Simulation summary

formula, system, functional, remark, result
"amorphous HfO2 with 6.7 OH per nm², after replacing 6.7 OH per nm² by F", "reaction OH(surface) + HF(g) → F(surface) + H2O(g), 1.20 nm² cell", rev-vdW-DF2//r2SCAN+rVV10, "not checked against measurements; a rebuilt layer, which a real surface needn't reach; one patch of a glass that a learned potential made", "integral reaction energy at this coverage, averaged from zero coverage -0.35 eV; interval-averaged reaction energy (coverage from 5.0/nm² to the current coverage) -0.13 eV"
amorphous InGaZnO4 generated with a cooling rate of 3 K/ps, "O atom (bonded to 1 In, 2 Ga and 1 Zn; 3.20 Å from the defect) at an O vacancy holding one H (charge +1; as H on metal; the missing O was bonded to 3 In; nearest metals In at 2.1 Å, In at 2.1 Å, In at 2.2 Å, Zn at 2.9 Å and Ga at 3.4 Å)", HSE06 on r2SCAN geometries, "such values missed their lab check; a learned potential made the glass; the sign means little, as η is near 1", ¹⁷O quadrupolar coupling constant C_Q -1.72 MHz